Calculated properties

We ran DD-PBE0 on HSE06 geometries on Ni on Zn's site in wurtzite ZnO in P63mc (charge 0, spin 1, about Cs symmetry, nucleus: Ni with 4 O at 1.96 to 1.99 Å, part of the defect and with the most spin) (remark: transition-metal guests' couplings missed their lab check; the orbital term is left out, and may be large) and found that its axial ⁶¹Ni hyperfine coupling b (A∥ = a + 2b) is 11.3 MHz. We ran DD-PBE0 on HSE06 geometries on In on Si's site next to interstitial Ni in diamond cubic Si in Fd-3m (charge 0, spin 1/2, about Cs symmetry, nucleus: Ni with 5 Si at 2.27 to 2.37 Å and 1 In at 2.53 Å, part of the defect and with the most spin) (remark: transition-metal guests' couplings missed their lab check; the orbital term is left out, and may be large) and found that its axial ⁶¹Ni hyperfine coupling b (A∥ = a + 2b) is 24.0 MHz.